Simulation summary

* Pb4HgSe5 (R-3m, #166): PET-MAD-S 1.6 (machine-learned potential) V/N 28.4 Å3/atom
* AsN2F5 (Immm): GW (G0W0 from HSE06) calculated band gap E_g 10.55 eV